Simulation summary

BEEF-vdW on rescaled rev-vdW-DF2 geometries run on F in place of one Si atom 2.7 Å below the Si-terminated hexagonal MoSi2(10-11) surface, F does not stay on-site when relaxed (remark: the same calculation in rev-vdW-DF2 missed its lab check on pure metals) finished: substitution energy (F taken from gaseous HF minus ½ H2, Si returned to solid Si) = 2.93 eV, segregation energy (from the like site 4.5 Å deep, negative if this site is favored) = -0.54 eV
RPBE//rev-vdW-DF2 run on SiF3CH3(a) → CH3(a) + SiF3(a) at the Si-terminated WSi2(112) surface, tetragonal polymorph (remark: the reactant is unbound in this method, so this means little) finished: activation barrier from the adsorbed reactant = 1.72 eV
RPBE + Boltzmann transport run on Rh (space group Fm-3m, no. 225) finished: electron mean free path at 295 K, as ρλ over the phonon-limited resistivity = 6.68 nm, current-weighted electron mean free path at 295 K = 7.29 nm
r2SCAN+rVV10 run on 6-cation-layer brookite TiO2(001) slab in vacuum, 9.2 x 5.4 x 5.1 Å reference cell for hkl, uncovered surfaces (remark: not checked against measurements; the k-mesh can miss a band edge) finished: ionisation energy (mean of both faces) = 7.53 eV, electron affinity (mean of both faces) = 4.73 eV, calculated band gap (counting any surface states) = 2.80 eV
GGA-PBEsol run on P21/c Hf0.5Zr0.5O2 with 9.38% of the cations replaced by Mn, charge-balanced by O vacancies at 4.69% site concentration, relaxed lattice parameters and positions (zero stress), one Zr15Hf14Mn3O61 SQS, no configurational averaging (remark: not checked against measurements) finished: shortest edge of the pseudocubic cell = 5.131 Å, middle edge of the pseudocubic cell = 5.150 Å, longest edge of the pseudocubic cell = 5.292 Å
r²SCAN run on Cu (space group Fm-3m, no. 225), Cl-Cl pair (Cl on Cu's site), cell with 108 lattice sites, actual separation 2.91 Å, nominal site separation 2.53 Å, 2 mutual host neighbours finished: change in the relaxation volume on pairing = 0.2 Å³, largest displacement of a host atom = 0.17 Å, Bader charge of Cl = -0.60 e, shortest Cl-Cu distance = 2.43 Å, displacement of Cl off the lattice site = 0.20 Å
ωB97X-D3(BJ) run on TS of the ligand exchange SnCl4(g) + BH3(g) → SnHCl3(g) + BH2Cl(g), on the singlet potential energy surface finished: Sn-Cl distance (breaking bond) = 2.45 Å, Sn-Cl Mayer bond order (breaking bond) = 0.60, B-H distance (breaking bond) = 1.26 Å, B-H Mayer bond order (breaking bond) = 0.69, Sn-H distance (forming bond) = 2.05 Å, Sn-H Mayer bond order (forming bond) = 0.27
r2SCAN+rVV10 run on H2O2 adsorbed on the clean NiSi(010) surface, indexed in the Pnma setting with b shortest, undissociated, 0.89 molecules/nm² (remark: not checked against measurements; the thin slab distorts; the surface is metastable, as it has a lower form; at best metastable, as a reacted form is lower in r2SCAN+rVV10) finished: adsorption energy (negative if bound) = -0.94 eV
ωB97X-D3(BJ) run on gaseous CH3CH2SSiH2OSiH2OSiH2OSiH2OH finished: dipole moment = 2.02 D
PBEsol ΔSCF on r2SCAN+rVV10 geometries run on bare TiN(100), surface Ti atom (bonded to 5 N, and to N of the adsorbate; level with the adsorbate-free surface's top heavy atom; one of 2 alike) beside the adsorbed product of the step SiMe2(NMe2)2 → SiMe2(NMe2)* + NMe2*, coverage 0.86 per nm² (remark: its lab check passed, but had no case like this; the product may have lower forms) finished: core-level Ti 2p3/2 binding-energy shift (relative to the substrate's own line) = 0.20 eV
rev-vdW-DF2 run on atomic H adsorbed on Si-terminated CoSi2(111) precovered with 2.0 Co(Cp) per nm², supercell area of 1.49 nm² finished: shortest bond from adsorbate H to surface Co = 1.60 Å, shortest bond from adsorbate H to surface Si = 1.76 Å
HSE06 (partly with r2SCAN force constants) + T-matrix and Boltzmann transport run on 4H-SiC (space group P63mc), Sn on C's site, 4H polytype, hexagonal (h) C site, charge +1, 1 unpaired electron, no free-carrier scattering, 1e20 defects/cm³, averaged over directions (remark: the same calculation in r2SCAN missed its lab check on dopants that give free carriers; the defect's scattering is probably a little low; leaves out scattering by the defect's spin or reorientation; rough, as its electronic state depends on the k-points) finished: lattice thermal conductivity at 300 K (with only the defect's force-constant change) = 171 W/(m K)
r²SCAN run on amorphous 1:3:2 indium-gallium-zinc oxide, O vacancy (charge +1; the missing O was bonded to 1 In, 1 Ga and 1 Zn; nearest metals In at 2.3 Å, Zn at 2.3 Å, Ga at 2.6 Å, Zn at 3.2 Å and Ga at 3.6 Å) (remark: not checked against measurements; a learned potential made the glass; it may ionize in a larger cell; this form is never the stable one in HSE06) finished: standard deviation of the whole ESR pattern from In, Ga and H hyperfine splittings = 232.3 mT, standard deviation of the whole ESR pattern from In, Ga and H hyperfine splittings (without the nucleus that adds most) = 22.2 mT, participation ratio of the spin (as a share of a cell of about 170 atoms) = 0.055
PBE0-D3(BJ) on r2SCAN+rVV10 geometries run on amorphous Si2N2O, reaction Si-N + HBr → Si-Br + H-N of one molecule with one Si-N bond, lowest found in a search over such bonds (remark: barely checked against measurements; a learned potential made the glass; probably about 0.2 eV too low, to judge by coupled cluster on molecules; the molecule may have easier ways to react; the attacked bond doesn't fully break) finished: transition-state energy (relative to the free gas and the empty glass) = 0.48 eV
TASK on r2SCAN geometries run on monoclinic β polymorph of Ga2O3 (C2/m) with O-site Br doping (site fraction 5.56%, dopant density 3.2×10²¹/cm³), periodic array of neutral dopants, site beside 3 Ga (1 of them tetrahedral), at the undoped r2SCAN lattice, no spin-orbit coupling (remark: the same calculation in HSE06 missed its lab check; forms that distort the whole host were lower) finished: optical effective mass along a (undoped host with as many electrons in rigid bands) = 0.648 m_e, optical effective mass along b (undoped host with as many electrons in rigid bands) = 0.576 m_e, optical effective mass normal to a and b (undoped host with as many electrons in rigid bands) = 0.571 m_e
r2SCAN+rVV10 run on single Au atom on freestanding pristine monolayer WSe2 in the 1H phase, at the saddle point for penetration through the sheet finished: distance from the sheet's mid-plane = 0.00 Å, Bader charge of Au = -0.27 e, Hirshfeld moment of Au = 0.03 μB, net spin moment = 1 μB, shortest Au-Se distance = 2.53 Å, shortest Au-W distance = 2.54 Å